- trigonal Na2PF (P3, #143): PBEsol energy of formation -1.21 eV per atom
- ScPb2SbS6 (Fm-3m): PET-OMAD-S (machine-learned potential) energy of formation -0.44 eV per atom